Computed values

Compound  Space group  Case  Theory  Remark  Result
AlPtF₆  C2/m, monoclinic  -  rVV10  -  lowest Γ-point phonon frequency excluding acoustic modes (imaginary reported as negative) 79.51 cm-1
W₂TaZrSi₂  Fmm2, orthorhombic  -  GGA-PBEsol  -  lowest Γ-point phonon frequency excluding acoustic modes (imaginary reported as negative) 93.90 cm-1; electron-phonon coupling constant λ 0.720; mean free path le of conduction electrons at 300 K 2.636 nm
Ni₃Ti  Pm3̄m, cubic  lattice parameters set to TiRh₃ values  GAM  -  lowest Γ-point phonon frequency excluding acoustic modes (imaginary reported as negative) 155.1 cm-1
Ti6O  P-31m  -2% biaxial strain in the (11-20) plane  SevenNet-l3i5 (machine-learned potential)  -  lowest Γ-point phonon frequency excluding acoustic modes (imaginary reported as negative) 129.2 cm-1
Pb3GeS4  Amm2  -  GGA-PBEsol  -  lowest Γ-point phonon frequency excluding acoustic modes (imaginary reported as negative) -93.52 cm-1
Bi₂TlAl  I4̄2d, tetragonal  -  SevenNet-0 (machine-learned potential)  -  lowest Γ-point phonon frequency excluding acoustic modes (imaginary reported as negative) 34.39 cm-1
B5P2AsBi2  C2  -  GGA-PBEsol  -  lowest Γ-point phonon frequency excluding acoustic modes (imaginary reported as negative) 117.0 cm-1; direction-averaged optical dielectric constant 12.77; n_avg (long-wavelength limit, mean over directions) 3.573
Co₉TiTa₂  P3̄m1, trigonal  +1.5% (0001) biaxial strain  GGA-PBEsol  -  lowest Γ-point phonon frequency excluding acoustic modes (imaginary reported as negative) 100.6 cm-1
Ga₃InP₃Sb  Pm, monoclinic  +6.75% shear, axes [010] and [100]  HSE  -  lowest Γ-point phonon frequency excluding acoustic modes (imaginary reported as negative) 51.52 cm-1
Hf2ZnN  R-3m  -2.4% biaxial strain in the (0001) plane  r²SCAN  -  lowest Γ-point phonon frequency excluding acoustic modes (imaginary reported as negative) 112.6 cm-1
SrSeO₄  I4₁/a, tetragonal  -  r²SCAN+D4  -  lowest Γ-point phonon frequency excluding acoustic modes (imaginary reported as negative) 106.4 cm-1; direction-averaged optical dielectric constant 2.971; n_avg (long-wavelength limit, mean over directions) 1.724; double refraction (ne − no) -0.014
AlTe  Fm3̄m, cubic  uniaxially strained by +1.5% along [001]  r²SCAN  -  lowest Γ-point phonon frequency excluding acoustic modes (imaginary reported as negative) 76.66 cm-1
Hg₂SeTe  I4̄2d, tetragonal  lattice parameters set to Cd₂SeTe values  r²SCAN  -  lowest Γ-point phonon frequency excluding acoustic modes (imaginary reported as negative) 10.96 cm-1
AuMnHf₂  P4/mmm, tetragonal  -  HSE  -  lowest Γ-point phonon frequency excluding acoustic modes (imaginary reported as negative) 86.33 cm-1
K2AgIrCl6  P-3m1  -  GGA-PBEsol  -  lowest Γ-point phonon frequency excluding acoustic modes (imaginary reported as negative) -29.22 cm-1
scrutinyite (PbO₂)  -  uniaxially strained by -1% along [100]  PET-OMAD-S+D3(BJ) (machine-learned potential)  -  lowest Γ-point phonon frequency excluding acoustic modes (imaginary reported as negative) 67.73 cm-1
Ce₂BaSe₃  P3̄m1, trigonal  -  MACE-MPA-0 (machine-learned potential)  -  lowest Γ-point phonon frequency excluding acoustic modes (imaginary reported as negative) 73.83 cm-1
Al₂CuAuSe₄  I4̄, tetragonal  +3.38% shear, axes [100] and [001]  SevenNet-0 (machine-learned potential)  -  lowest Γ-point phonon frequency excluding acoustic modes (imaginary reported as negative) 18.72 cm-1
NiNb  P4/mmm, tetragonal  lattice parameters set to VNi values  GGA-PBEsol  -  lowest Γ-point phonon frequency excluding acoustic modes (imaginary reported as negative) 238.5 cm-1
CuPt₂B  P3̄m1, trigonal  -  HSE  -  lowest Γ-point phonon frequency excluding acoustic modes (imaginary reported as negative) 118.8 cm-1
K₂SiP₂  Ibam, orthorhombic  -  GGA-PBEsol  -  lowest Γ-point phonon frequency excluding acoustic modes (imaginary reported as negative) 82.92 cm-1; direction-averaged optical dielectric constant 5.656; n_avg (long-wavelength limit, mean over directions) 2.378
Ti₂Ba₃O₇  I4/mmm, tetragonal  -  GGA-PBEsol  -  lowest Γ-point phonon frequency excluding acoustic modes (imaginary reported as negative) -118.6 cm-1; direction-averaged optical dielectric constant 5.687; n_avg (long-wavelength limit, mean over directions) 2.385
CoRhMnSi  F4̄3m, cubic  -  HSE  -  lowest Γ-point phonon frequency excluding acoustic modes (imaginary reported as negative) 223.7 cm-1
Na₂Cs₄AsP  P6̄m2, hexagonal  -  HSE  doubtful: it relaxed to a cell whose proportions differ from the given one's by over 8%  lowest Γ-point phonon frequency excluding acoustic modes (imaginary reported as negative) 14.73 cm-1
BaCa3O4  Cmmm  -  GGA-PBEsol  -  lowest Γ-point phonon frequency excluding acoustic modes (imaginary reported as negative) 89.81 cm-1; direction-averaged optical dielectric constant 4.059; n_avg (long-wavelength limit, mean over directions) 2.015
ilmenite-type NiMnO₃  -  -2% (0001) biaxial strain  HSE  -  lowest Γ-point phonon frequency excluding acoustic modes (imaginary reported as negative) 199.0 cm-1
Be2C3  Pnnm  -  r²SCAN  -  lowest Γ-point phonon frequency excluding acoustic modes (imaginary reported as negative) 268.2 cm-1; direction-averaged optical dielectric constant 6.853; n_avg (long-wavelength limit, mean over directions) 2.618
Au₂CaSi₂  I4/mmm, tetragonal  lattice parameters set to CaAu₂Ge₂ values  PET-OMat-S (machine-learned potential)  -  lowest Γ-point phonon frequency excluding acoustic modes (imaginary reported as negative) 16.41 cm-1
CuNiRu  P4mm, tetragonal  -  GGA-PBEsol  -  lowest Γ-point phonon frequency excluding acoustic modes (imaginary reported as negative) 87.65 cm-1
scheelite-type MoCaO₄  -  +0.5% (110) biaxial strain  HSE  -  lowest Γ-point phonon frequency excluding acoustic modes (imaginary reported as negative) 113.5 cm-1
SnInIr₂  P4/mmm, tetragonal  -  PET-OMAD-S (machine-learned potential)  -  lowest Γ-point phonon frequency excluding acoustic modes (imaginary reported as negative) 65.11 cm-1
AlGaSb₂  Pmn2₁, orthorhombic  -  GGA-PBEsol  -  lowest Γ-point phonon frequency excluding acoustic modes (imaginary reported as negative) 39.64 cm-1; directionally averaged lattice thermal conductivity κL at 300 K 26.05 W m-1 K-1; average κL at 300 K (isotopically pure) 26.52 W m-1 K-1